Computed values

According to r2SCAN+rVV10 + spin-orbit coupling, isolated Y adatom on an unsupported 1T-SnS$_{2}$ monolayer (remark: a shallow level, mostly set by the cell's size; depends on the cell's size; such values missed their lab check) has a transition level above valence band (+1/0) of 1.57 eV, a transition level below conduction band (+1/0) of 0.38 eV and a transition level relative to the vacuum level (+1/0) of -5.54 eV.
At the hybrid DFT (HSE06) level, Mn on Y's site in cubic Y2O3 (Ia-3) (in its lowest form at each charge) (remark: not checked against measurements) shows a transition level above valence band (0/-1) of 2.75 eV, a pressure coefficient of the transition level's height above the valence band (0/-1) of 52 meV/GPa and a pressure coefficient of the transition level's depth below the conduction band (0/-1) of -23 meV/GPa.
According to rev-vdW-DF2, a vacancy of Ga in free-standing monolayer GaS (remark: such values missed their lab check) has a transition level above valence band (+2/+1) of -0.92 eV, a transition level below conduction band (+2/+1) of 3.35 eV, a transition level relative to the vacuum level (+2/+1) of -7.37 eV, a transition level above valence band (+1/-1) of 0.54 eV, a transition level below conduction band (+1/-1) of 1.89 eV and a transition level relative to the vacuum level (+1/-1) of -5.91 eV.
According to dielectric-dependent range-separated hybrid r2SCAN, free-standing 2H-MoTe$_{2}$ monolayer with Ge at the Te site (remark: such values missed their lab check) has a transition level above valence band (+1/0) of 0.11 eV, a transition level below conduction band (+1/0) of 1.80 eV, a transition level relative to the vacuum level (+1/0) of -5.29 eV, a transition level above valence band (0/-1) of 1.34 eV, a transition level below conduction band (0/-1) of 0.56 eV and a transition level relative to the vacuum level (0/-1) of -4.05 eV.
According to DD-RSH-CAM, the F$_{O}$ defect in ferroelectric orthorhombic zirconium dioxide (Wyckoff 4a site, coordinated by 3 Zr and 1 O, mean neighbour distance 2.23 Å) (remark: this method missed its lab check) has a transition level above valence band (+1/0) of 5.80 eV and a transition level below conduction band (+1/0) of 0.67 eV.
According to hybrid DFT (HSE06), the Bi$_{Ti}$ defect in rutile titanium dioxide (remark: spin-orbit coupling matters here, and is left out; the host's gap is unsure; this method missed its lab check) has a transition level above valence band (+1/-1) of 1.99 eV and a transition level below conduction band (+1/-1) of 1.42 eV.
At the hybrid DFT (HSE06) level, the As$_{Si}$ defect in alpha-quartz silica (P3$_{2}$21) (total magnetization (μB): 1 for q = 0, 0 for q = -1) (remark: one charge is never the lowest (negative U)) shows a transition level above valence band (0/-1) of 4.34 eV and a transition level below conduction band (0/-1) of 3.48 eV.
At the hybrid DFT (HSE06) level, the Zn$_{Si}$-N$_{Si}$ complex in diamond cubic silicon (lowest-energy configuration for each charge state) shows a transition level above valence band (0/-1) of 0.26 eV, a pressure coefficient of the transition level's height above the valence band (0/-1) of 15 meV/GPa and a pressure coefficient of the transition level's depth below the conduction band (0/-1) of -33 meV/GPa.
At the hybrid DFT (HSE06) level, the Ti$_{Li}$ defect in LiNbO3-type lithium tantalate (remark: less sure for a partly filled d or f shell; a charge may not be stable; the host's gap is unsure; this method missed its lab check) shows a transition level above valence band (+1/0) of 5.12 eV, a transition level below conduction band (+1/0) of 0.37 eV, a transition level above valence band (0/-1) of 5.28 eV and a transition level below conduction band (0/-1) of 0.21 eV.
At the hybrid DFT (HSE06) level, the Si$_{N}$ defect in wurtzite gallium nitride (total spin moment of 1 μB in the +2 charge state and 2 μB in the +1 charge state, with a metastable structure in the +2 charge state) (remark: one charge is never the lowest (negative U); the same atoms are lower as another defect) shows a transition level above valence band (+2/+1) of 0.42 eV and a transition level below conduction band (+2/+1) of 2.79 eV. When GaN (P63mc) is measured, the defect level below the conduction band is 30.4 meV (for Si, donor, from 1s-2p transition at zero field, magneto-optical absorption) and the defect level below the conduction band is 29 meV (for Si, donor, from zero-field 1s-2p transition energy taken as 3/4 of binding energy, magneto-optical 1s-2p+ absorption).
According to hybrid DFT (HSE06), the As$_{Hf}$ defect in monoclinic hafnia (total magnetization (μB): 1 for q = -2, 0 for q = -3) (remark: one charge is never the lowest (negative U); the same atoms are lower as another defect) has a transition level above valence band (-2/-3) of 5.11 eV and a transition level below conduction band (-2/-3) of 0.61 eV.
At the HSE06 on r2SCAN geometries level, an extra Na atom in organosilicate glass (SiCOH), CH$_{2}$ bridge fraction 25% (cell average, taking the minimum-energy configuration from each cell) (remark: not checked against measurements; the glass is a bond-switching model; charge or spin leaves the guest in some cells; an electronic state is unsure) shows a transition level above valence band (+1/0) of 5.47 eV.
According to hybrid DFT (HSE06), Nb on Hf's site beside a vacancy of S in free-standing monolayer 1T-HfS2 (remark: such values missed their lab check) has a transition level above valence band (+2/+1) of 1.11 eV, a transition level below conduction band (+2/+1) of 1.08 eV, a transition level relative to the vacuum level (+2/+1) of -5.95 eV, a transition level above valence band (+1/0) of 1.60 eV, a transition level below conduction band (+1/0) of 0.59 eV and a transition level relative to the vacuum level (+1/0) of -5.46 eV.
At the hybrid DFT (HSE06) level, the Cr$_{i}$ defect in 4H-silicon carbide (remark: a lower state may be missing; less sure for a partly filled d or f shell; the host's gap may be too narrow; this method missed its lab check) shows a transition level above valence band (+3/+2) of 0.47 eV, a transition level below conduction band (+3/+2) of 2.67 eV, a transition level above valence band (+2/+1) of 1.15 eV, a transition level below conduction band (+2/+1) of 1.99 eV, a transition level above valence band (+1/0) of 2.45 eV and a transition level below conduction band (+1/0) of 0.69 eV.
According to HSE06 on r2SCAN geometries, an extra Mo atom in amorphous Zr2Al2O7 (mean over cells' lowest sites) (remark: not checked against measurements; a learned potential made the glass; an electronic state is unsure) has a transition level above valence band (+2/0) of 4.04 eV.
At the DD-RSH-CAM level, the B$_{Al}$ defect in α-aluminum oxide (remark: the host's gap may be too wide) shows a transition level above valence band (+1/0) of 2.37 eV, a transition level below conduction band (+1/0) of 7.61 eV, a transition level above valence band (0/-2) of 8.38 eV and a transition level below conduction band (0/-2) of 1.60 eV.
According to DD-RSH-CAM, the Sn$_{Pb}$ defect in galena (lead(II) sulfide) (Fm$\bar{3}$m) (remark: a charge may not be stable; spin-orbit coupling matters here, and is left out; this method missed its lab check) has a transition level above valence band (+2/0) of 0.01 eV and a transition level below conduction band (+2/0) of 0.58 eV.
At the r2SCAN with HSE06 band edges level, the Ru$_{i}$ defect in ceria (cerium dioxide) (Fm$\bar{3}$m) (remark: a lower state may be missing; less sure for a partly filled d or f shell; r2SCAN misplaces the host's 4f levels; an unsure finite-size correction; a charge may not be stable; the host's gap may be too narrow) shows a transition level above valence band (+4/+3) of 2.01 eV and a transition level below conduction band (+4/+3) of 1.62 eV.
According to hybrid DFT (HSE06), the F$_{i}$ defect in cubic diamond (carbon) (remark: a lower state may be missing; the host's gap may be too narrow; this method missed its lab check) has a transition level above valence band (+1/0) of 3.46 eV and a transition level below conduction band (+1/0) of 1.84 eV.
According to DD-RSH-CAM, the Ta$_{i}$ defect in alpha-silicon nitride (remark: a lower state may be missing; spin-orbit coupling matters here, and is left out; less sure for a partly filled d or f shell; the carriers may be the host's own; a charge may not be stable; this method missed its lab check) has a transition level above valence band (+4/+3) of 0.37 eV, a transition level below conduction band (+4/+3) of 6.88 eV, a transition level above valence band (-2/-3) of 6.40 eV and a transition level below conduction band (-2/-3) of 0.85 eV.
At the r2SCAN+rVV10 + spin-orbit coupling level, Sb_Sn in a puckered SnSe single layer without substrate (remark: such values missed their lab check) shows a transition level above valence band (+1/-1) of 0.86 eV, a transition level below conduction band (+1/-1) of 0.44 eV and a transition level relative to the vacuum level (+1/-1) of -3.78 eV.
At the HSE06 on r2SCAN geometries level, an extra Al atom in hydrogenated amorphous silicon carbonitride (SiCN:H) with 39% H (mean over cells' lowest sites) (remark: not checked against measurements; the glass is a bond-switching model) shows a transition level above valence band (+3/+1) of 0.29 eV.
According to hybrid DFT (HSE06), the In$_{W}$ defect in 2H-tungsten diselenide (remark: not checked against measurements) has a transition level above valence band (0/-1) of 0.61 eV, a transition level below conduction band (0/-1) of 0.90 eV, a transition level above valence band (-1/-2) of 1.16 eV and a transition level below conduction band (-1/-2) of 0.36 eV.
According to DD-RSH-CAM, the Ga$_{Sn}$ defect in romarchite (tin monoxide) (remark: an unsure finite-size correction; may be too deep; a charge may not be stable; the host's gap may be too wide; this method missed its lab check) has a transition level above valence band (0/-1) of 0.21 eV and a transition level below conduction band (0/-1) of 0.29 eV.